DFT results

## BaNiO2 (Cmcm), +0.8% biaxial strain in the (100) plane
r2SCAN50 results
calculated smallest direct gap: 6.715 eV

## Ga2PAs (Cm), +1% biaxial strain in the (010) plane
evGW0@r2SCAN results
calculated smallest direct gap: 2.111 eV
measured: GaP0.5As0.5 (alloy, F-43m): smallest direct gap = 2.04 eV (polycrystal, 1e+17 carriers per cm³, 300 K, electroreflectance)